Simulation summary

We ran r2SCAN+rVV10 on TlAlTe₂ in C2/m and found that its magnetic moment per atom is 0.00 Bohr magnetons per atom.